Formula & System & Functional & Dipole moment [D] \\
\hline
gaseous Nb(O)Me3 & name: trimethyloxoniobium & ωB97M-V without VV10//ωB97X-D3(BJ) & 2.77 \\